Simulation summary

Task: estimate the r2SCAN (VASP) result for Si-site Ga at the (111) ISF in cubic Si (#227) (defect charge 0, associated charge carrier included, high-doping limit).
Answer: V_rel (far from the fault) 2.5 Å^3

Q: What does HSE06 on r2SCAN geometries give for an O atom (bonded to 3 Ga; 2.81 Å from the defect) (the lower in coupling of 2 such) at interstitial H (charge +1; as a hydroxyl; nearest metals Ga at 2.5 Å, Ga at 2.5 Å, Ga at 2.7 Å, Ga at 2.8 Å and Ga at 3.1 Å) in a-In-Ga-O (cation ratio In:Ga = 1:5) (remark: such values missed their lab check; a learned potential made the glass)?
A: The C_Q(¹⁷O) is 6.00 MHz.